DFT results

r²SCAN run on LaSi₂ (lanthanum disilicide) (space group I4₁/amd), vacancy–nitrogen complex (V_La–Nᵢ) (remark: not checked against measurements) finished: ΔE_f relative to the most stable N site (La-rich limit set by E_f = 0 for a native defect) = 2.74 eV, ΔE_f relative to the most stable N site (Si-rich limit set by E_f = 0 for a native defect) = 0.00 eV, formation energy relative to the most stable N site, at the midpoint of the chemical potential range = 1.04 eV